Simulation summary

Calculations on Ga8Te7Se5 (P1) (wavelength: 2090) with crystal optics for second-harmonic generation (r2SCAN+rVV10's bands, shifted to HSE06's gap) yield a walk-off of the best phase-matched direction at 2090 nm of 1.0 degrees, a birefringence at 2090 nm of 0.110 and a shortest phase-matched harmonic of 842 nm.